Simulation summary

At the r2SCAN level, the neutral Sn vacancy (site 1 of 6) in ordered Sn₀.₆Ge₀.₁Si₀.₃ in R3m, #160 (30-atom cell) shows a greatest distance moved by any host atom of 2.495 Å.
At the PBEsol level, TaAlO₄ in P2/c, #13 shows an E_f of -3.03 eV per atom.
According to r2SCAN, Cu₃Ni₂Pt in P6̄m2, #187 has a lattice parameter a of 2.585 Å, a cell length c of 12.46 Å, a calculated density of 11.59 g/cm3, a nearest-neighbor distance averaged over all atoms of 2.501 Å and a shortest nearest-neighbor distance of 2.482 Å.
At the HSE06+D3(BJ) level, Ta on the Nb site in NbHf₂S₃Te₃ in P3m1, #156 (1 in 4) shows a DOS within ~0.4 eV of E_F of 0.343 states/eV per atom.
At the r2SCAN level, NbTaAg₆S₈ in P4̄m2, #115 shows a calculated largest gap near E_F of 1.914 eV and a calculated highest occupied to lowest unoccupied eigenvalue gap of 1.914 eV.
At the PBEsol level, Cd substituting for Al in Nb6WAl in Pm-3 (1 in 4) shows a DOS within ~0.4 eV of E_F of 0.850 states/eV per atom.
At the HSE06 level, the Ag₂GeTe₃(110) surface in Cmc2₁, #36 (6.6 Å film) shows a surface energy of 0.20 J/m².
According to PBEsol, Cl substituting for F (4-fold site) in Na2ScAgF6 in R3 (1 in 24) has a substitution energy E_sub of 2.12 eV.
At the HSE06 level, Ba on the Y site in CuYCaTe₃ in Cmcm, #63 (1 in 6) shows a calculated largest gap near E_F of 1.280 eV and a calculated highest occupied to lowest unoccupied eigenvalue gap of 0.000 eV.
At the r2SCAN+D3(BJ) level, a nanosheet of AlTe in C2/m, #12 (1 layer) shows an E_vac − E_VBM of 5.20 eV.
According to PBEsol, Al₆Ni₃Co₂Ru in Pmm2, #25 has a speed of sound (longitudinal, polycrystalline) of 6.965 km/s, a transverse elastic wave velocity in the polycrystal of 3.877 km/s and a θ_D from elastic constants of 563.7 K.
According to OFR2, a neutral P vacancy in Ca2Rh3P in R-3m (24-atom cell) has a DOS within ~0.4 eV of E_F of 0.523 states/eV per atom.
At the HSE06 level, the neutral Cd vacancy in ordered Cd₀.₂₅Zn₀.₇₅Te in P4̄m2, #115 (32-atom cell, from the pure elements) (remark: doubtful: it includes the strain energy of another functional's geometry) shows a formation enthalpy of 3.02 eV.
According to r2SCAN, the (100) surface of CeAgAs2 in P4/nmm (4.0 Å film) (remark: doubtful: it includes the strain energy of another functional's geometry) has a surface energy of 1.06 J/m².
At the HSE06 level, Re on the Mo site in A15 AlMo₃ in Pm3̄n, #223 (1 in 24) shows a substitution energy E_sub of -0.03 eV.
At the LDA level, C on the N site (next to 3 Mg and 3 Mo) in Mo₂ZnMgN₄ in P3̄m1, #164 (1 in 16) (remark: doubtful: it includes the strain energy of another functional's geometry) shows a substitution energy E_sub of 3.29 eV.